Calculated properties

Q: What does LC-ωPBE-D3(BJ)/SMD//B3LYP-D4 with no outer waters give for the aqueous conversion of [Mn(OH)4(H2O)2]⁻ (octahedral, quintet) to [Mn(OH)4(H2O)]⁻ (square pyramidal, quintet) (balanced by liquid water) (remark: not checked against measurements; a structure keeps a stray imaginary mode)?
A: The standard Gibbs energy difference (products − reactants) at 25 °C is -14.1 kJ mol⁻¹.

Task: estimate the r2SCAN-D4/SMD//B3LYP-D4 result for the aqueous cleavage of the Si-O bond of Si(CH3)3-OSi(OH)3 (a cluster model of a silylated oxide or low-k film) by H2O2 (keeping its O-O bond) (3 further explicit waters, etchant at 1 mol/L, associative path) (remark: this method missed its lab check; the change with temperature is unreliable).
Answer: log10(k$_{Eyring}$/s⁻¹) per bond at 80 °C with 1 mol/L etchant -7.3

Task: estimate the ωB97X-D3(BJ) result for the gas-phase reaction Ru(chd)(CO)2 + B(OH)(OSiH3)2 → RuH(OB(OSiH3)2)(chd)(CO)2 (second reactant: a molecular model of boron's hydroxyl; surface modeled: silica; chd: 1,3-cyclohexadiene) (remark: a species has a lower, rearranged form; the path may end in a higher isomer of the product).
Answer: distance in the product between the formerly bonded H and O atoms 3.68 Å, product Mayer bond order for the broken hydrogen–oxygen bond 0.00, r(Ru–H) for the bond formed in the product 1.59 Å, BO_Mayer(Ru–H) of the new bond in the product 0.78, r(Ru–O) for the bond formed in the product 2.13 Å and BO_Mayer(Ru–O) of the new bond in the product 0.44

Q: What does rev-vdW-DF2 give for the O-transfer step from adsorbed MoO(CH$_{2}$CHCH$_{2}$) to the Mo(321) surface, MoO(CH$_{2}$CHCH$_{2}$)* → Mo(CH$_{2}$CHCH$_{2}$)* + O* (remark: this method missed its lab check)?
A: The activation energy (E$_{a}$) relative to the adsorbed reactant state is 0.47 eV.